{"compound": "SnHfS2Se2", "space_group": "P-3m1", "method": "DFT-LDA", "remark": "doubtful: it includes the strain energy of another functional's geometry", "ΔHf [eV/atom]": -0.9}
{"compound": "BaGa2As2", "space_group": "P2_1/c", "method": "PET-OMat-S (machine-learned potential)", "ΔHf [eV/atom]": -0.6}
{"compound": "LaNi3Sn2", "space_group": "P6/mmm", "method": "DFT (PBE)", "ΔHf [eV/atom]": -0.3}
{"compound": "Co2AgCu", "space_group": "P-6m2", "method": "DFT (PBE)", "ΔHf [eV/atom]": 0.3}
{"compound": "GaInO3", "space_group": "Cm", "method": "LAK", "remark": "doubtful: it includes the strain energy of another functional's geometry", "ΔHf [eV/atom]": -2.0}
{"compound": "SrAl2SnO6", "space_group": "R3", "method": "BLYP", "remark": "doubtful: it includes the strain energy of another functional's geometry", "ΔHf [eV/atom]": -2.6}
{"compound": "WHfO4", "space_group": "Cmmm", "method": "DFT (PBE)", "ΔHf [eV/atom]": -2.5}
{"compound": "AlGa4P3As2", "space_group": "R3m", "method": "AM05", "ΔHf [eV/atom]": -0.4}